DFT results

[r2SCAN] CdPtIn in F-43m: lattice constant a = 6.392 Å, density = 10.74 g/cm³, mean distance to the nearest neighbour = 2.768 Å, mean distance from Cd to its 4 nearest neighbours = 2.768 Å
[r²SCAN+D3(BJ)] Mg₂Ta₂IBr₇ in No. 8: volume = 26.4 Å³ per atom
[HSE06] Ag₂TiCrS₄ in No. 10, lattice parameters set to Na₂TiCrS₄ values (remark: without LO-TO splitting): highest zone-center phonon = 322 cm⁻¹
[PET-OMat-S (machine-learned potential)] CdCo3O4 in P-4m2 (remark: not the ground state; without LO-TO splitting): highest zone-center phonon = 497 cm⁻¹
[PBEsol] InAuSn in No. 216: phonon-limited resistivity at 300 K = 11.5 μΩ cm
[r²SCAN+D3(BJ)] LuCuO₂ in No. 194: lowest optical phonon at the zone centre (negative if imaginary) = 27.86 cm⁻¹, mean electronic relative permittivity = 4.821, long-wavelength refractive index (mean over directions) = 2.196, birefringence (extraordinary less ordinary index) = -0.178
[MN15-L] SrPtAgGe2 in I-4m2: density of states within about 0.2 eV of the Fermi level = 0.461 states/eV per atom
[PBEsol] HgZn2SeTe2 in Imm2, +1% uniaxial strain along [010], other dimensions held (remark: doubtful: the gap is so narrow that the bands may be crossed or inverted): calculated smallest direct gap = 0.141 eV
[HSE06] Zn₂GeSiN₄ in No. 121, -3% strain applied along the [001] axis: calculated band gap = 3.33 eV
[RS-DDH] GaAl2As2Sb in I-4m2, at 6 GPa: calculated band gap = 1.55 eV
[PET-OMat-S (machine-learned potential)] SrCa₂Ag in No. 99: shear modulus (Hill average) = 9.82 GPa, Young's modulus (Hill average) = 25.14 GPa, elastic constant C11 = 36.23 GPa, elastic constant C12 = 9.15 GPa, elastic constant C13 = 14.10 GPa, elastic constant C33 = 25.34 GPa
[r²SCAN+rVV10] Zr₄S₂Se₅Te in No. 156, lattice parameters set to Sn₄S₂Se₅Te values: mean distance to the nearest neighbour = 2.675 Å, mean distance from the Zr site to its 6 nearest neighbours = 2.695 Å
[r2SCAN] Na₂TlPO₄ in No. 121: formation energy = -2.11 eV per atom
[HSE06] MgZnCdSe₂Te in No. 8: volume = 28.2 Å³ per atom
[r2SCAN] In₄AlAs₂Bi₃ in No. 44: calculated band gap = 0.00 eV
[HSE06] BaMgSbH in No. 156: calculated band gap = 2.27 eV
[N12] LaScNi₂Ga₂ in No. 12: calculated band gap = 0.00 eV
[r²SCAN+D4] Ga₂Al₂PAs₃ in No. 42, (001) in-plane biaxial strain of +0.75%: lowest optical phonon at the zone centre (negative if imaginary) = 97.37 cm⁻¹, mean electronic relative permittivity = 9.343, long-wavelength refractive index (mean over directions) = 3.057
[PBEsol] Rh₅Ni in No. 123, -2% strain applied along the [001] axis: density of states within about 0.2 eV of the Fermi level = 1.409 states/eV per atom, energy relative to the unstrained cell = 4.091 meV/atom, uniaxial stress, positive in tension = -5.291 GPa
[HSE06] TiAuAl in P-6m2: elastic Debye temperature = 357.6 K
[r2SCAN] Cs₂TiBr₅I in No. 107, (110) in-plane biaxial strain of -0.5%: lattice constant a = 7.812 Å, lattice constant c = 10.84 Å, density = 4.218 g/cm³, mean distance to the nearest neighbour = 2.848 Å, shortest distance from Cs to its first shell of neighbours = 3.866 Å, longest distance from Cs to its first shell of neighbours = 3.909 Å
[r2SCAN] Pb₇Sn₃ in No. 12: density of states within about 0.2 eV of the Fermi level = 0.484 states/eV per atom
[r2SCAN] Ta₃Nb₃Ru₂ in No. 107: density of states within about 0.4 eV of the Fermi level = 0.575 states/eV per atom, highest zone-centre vibration of the computed cell = 239.7 cm⁻¹, energy of mixing from Ta3Ru and Nb3Ru in the P4/mmm structure = 11.17 meV/atom
[r2SCAN] ScAu4 in I4/m (remark: without LO-TO splitting): highest zone-center phonon = 212 cm⁻¹